At the DFT (PBEsol) level, a scandium dopant on a calcium site in CaCu₃O₄ (No. 65) (on 1 of 4 sublattice sites) (remark: doubtful) shows a net spin moment of the cell of 0.842 μB. According to HSE06 hybrid DFT, a TaNb₆Mo₂(0 0 1) slab (No. 12) (9.2 Å thick film) has a calculated band gap of 0.00 eV. According to DFT (PBEsol), a neutral missing aluminum atom (site 2 of 2) in Y₄Al₂O₉ (yttrium aluminium monoclinic) (No. 14) (60-atom cell, chemical potentials of the pure elements) has a formation energy of 12.02 eV. According to SevenNet-0 (machine-learned potential), a neutral missing selenium atom (site 2 of 5) in ordered PtS₀.₅Se₁.₂₅Te₀.₂₅ (No. 156) (36-atom cell, chemical potentials of the pure elements) (remark: doubtful: it includes the strain energy of another functional's geometry) has a formation energy of 0.35 eV. At the HSE06 hybrid DFT level, ordered InP₀.₅As₀.₅ (No. 8) shows a calculated band gap of 0.82 eV. According to MACE-MPA-0 (machine-learned potential), CoNi3Ag2Al6 (I4mm) has a shear modulus (Hill average) of 50.28 GPa, a Young's modulus (Hill average) of 133.6 GPa, a highest zone-centre vibration of the computed cell of 348.9 cm⁻¹, an energy of mixing from Co2AgAl3 and Ni2AgAl3 in the P4/mmm structure of 3.676 meV/atom, a Poisson's ratio (Hill average) of 0.329 and a longitudinal speed of sound in a polycrystal of 5.573 km/s. At the DFT (PBEsol) level, Fe₁₀CoPd (No. 12) (remark: doubtful: two programs disagree under PBEsol) shows a density of states within about 0.4 eV of the Fermi level of 0.854 states/eV per atom. According to DFT (PBEsol), SrNi₃O₄ (No. 223) has a calculated band gap of 0.00 eV. According to HSE06 hybrid DFT, FeCo₂ (No. 160) has a density of states within about 0.4 eV of the Fermi level of 0.320 states/eV per atom, a spin polarisation near the Fermi level of -39.93 % and a largest spin moment on one atom of 3.257 μB. According to r2SCAN+D3(BJ)-ATM, the (100) surface of CsKPdH4 (I-4m2) (6.1 Å film) has an electron affinity of 1.10 eV. At the r2SCAN meta-GGA level, the (010) surface of SnSiGe2 (Pmc21) (7.1 Å film, hydrogen-capped) shows a surface energy relative to the bulk and H2 molecules of 0.377 J/m². At the HISS level, a 2D slab of HfTiSnS₆ (No. 8) (3L) (remark: doubtful) shows an ionization potential of 7.45 eV. According to r2SCAN+rVV10, a 2D slab of Ti₂ZrMoTe₈ (No. 10) (1 ML) (remark: not the ground state) has a density of states within about 0.2 eV of the Fermi level of 0.317 states/eV per atom and a largest spin moment on one atom of 1.909 μB. At the HSE06 hybrid DFT level, a phosphorus dopant on a sulfur site in CsAuS (No. 63) (on 1 of 8 sublattice sites) shows a calculated widest gap near the Fermi level of 1.369 eV, a calculated gap between filled and empty levels of 1.369 eV, a net spin moment of the cell of 1 μB and a largest spin moment on one atom of 0.379 μB. At the rev-vdW-DF2 level, a germanium dopant on a gallium site in Ca₃Ir₂Ga (No. 167) (on 1 of 4 sublattice sites) (remark: doubtful: it includes the strain energy of another functional's geometry) shows a substitution energy of -0.24 eV. At the r2SCAN+D3(BJ) level, an ordered Ga₀.₅Al₀.₅As₀.₅Sb₀.₅(0 1 0) slab (No. 8) (10.6 Å thick film) shows a surface energy of 0.60 J/m². According to r2SCAN meta-GGA, a germanium dopant on an aluminum site in YAu₂Al₃ (No. 191) (on 1 of 18 sublattice sites) has a lattice constant a of 5.488 Å, a lattice constant c of 4.274 Å, a mean distance from the doped site to its 8 nearest neighbours of 2.750 Å and a change in volume per atom of 0.229 %. According to MS2, a Sr₄Sb₂O(1 0 0) slab (No. 107) (12.3 Å thick film) (remark: doubtful) has a work function of 2.93 eV. According to HSE06 hybrid DFT, Al4GeSiO10 (Amm2) has a calculated widest gap near the Fermi level of 6.500 eV and a calculated gap between filled and empty levels of 6.500 eV. At the HISS level, the (10-11) surface of Ti2Au2C (R-3m) (7.9 Å film) (remark: doubtful: it includes the strain energy of another functional's geometry) shows a surface energy of 1.73 J/m². At the PET-MAD-S 1.6 (machine-learned potential) level, LaCu₂P₂ (No. 139) shows an elastic constant C44 of 38.73 GPa, a Poisson's ratio (Hill average) of 0.288, a longitudinal speed of sound in a polycrystal of 4.783 km/s, a transverse speed of sound in a polycrystal of 2.611 km/s and an elastic Debye temperature of 336.5 K. According to HSE06 hybrid DFT, a LiAuC₂(112̄0) slab (No. 187) (13.1 Å thick film) has a calculated smallest direct gap of 2.136 eV. At the HSE06 hybrid DFT level, an antimony dopant on a selenium site (site 1 of 5) in ordered GeS₀.₁₂₅Se₀.₈₇₅ (No. 8) (on 1 of 14 sublattice sites) shows a calculated widest gap near the Fermi level of 0.924 eV and a calculated gap between filled and empty levels of 0.000 eV. According to r2SCAN meta-GGA, CsHg₂TlTe₃Se (No. 1) has an onset of strong absorption (10 per μm) of 1.826 eV, a reflectance at 589 nm of 31.82 %, a refractive index at 589 nm of 3.124, an extinction coefficient at 589 nm of 1.150, a refractive index at 193 nm of 1.498 and an extinction coefficient at 193 nm of 1.611. At the MS-PBEl level, a gallium dopant on a copper site in Rb₂CuCl₂Br₂ (No. 14) (on 1 of 4 sublattice sites) (remark: doubtful: it includes the strain energy of another functional's geometry) shows a substitution energy of -2.87 eV. According to DFT (PBEsol), an iron dopant on a ruthenium site in RuAl₆ (No. 63) (on 1 of 4 sublattice sites) has a density of states within about 0.4 eV of the Fermi level of 0.295 states/eV per atom. At the HSE06 hybrid DFT level, a (100) slab of La₂AgSn₂ (≈8-Å-thick layer with the outermost La substituted by Y, indices in the ordered crystal's lattice basis) shows a work function of 3.23 eV. At the HSE06 hybrid DFT level, the (100) surface of In8Al (I4/mmm) (20.3 Å film) shows a calculated band gap of 0.00 eV. According to HSE06 hybrid DFT, Ta₂AuAl (No. 99) has a density of states within about 0.2 eV of the Fermi level of 0.378 states/eV per atom and a mean Fermi velocity of 5.278 10⁵ m/s. At the r2SCAN meta-GGA level, Ti₂Nb₂CN₃ (No. 12) shows a lattice constant a of 10.18 Å, a lattice constant b of 3.070 Å, a lattice constant c of 5.367 Å, a density of 6.746 g/cm³, a mean distance to the nearest neighbour of 2.126 Å and a β of the conventional cell of 99.91 °. According to r2SCAN+rVV10, a nickel dopant on a cobalt site (3-fold site) in Rb₅Co₂O₄ (No. 2) (on 1 of 8 sublattice sites) has a net spin moment of the cell of 19 μB and a largest spin moment on one atom of 2.346 μB. According to HSE06 hybrid DFT, a Ba₃Se₂Po(112̄0) slab (No. 164) (9.5 Å thick film) has an ionization potential of 4.28 eV.